Calculations on SrCa3N4H2 [P1] with DFT (r2SCAN) yield an average distance between Ca and its 7 nearest neighbours of 2.449 Å.